Computed values

At the DD-r²SCAN level, Cl on O's site next to Sr on Zr's site in monoclinic ZrO2 (space group P21/c) (in its lowest form at each charge) (remark: not checked against measurements) shows a minimum principal component of the elastic dipole tensor, charge state -1, Fermi level at the valence band maximum (positive for expansion) of 9.3 eV, a middle of the three eigenvalues of the elastic dipole P, charge state q = -1, Fermi level pinned at the VBM, P > 0 for expansion of 24.1 eV and a maximum eigenvalue of the elastic dipole tensor P_ij for q = -1 and E_F = E_VBM (positive = expansive) of 39.2 eV.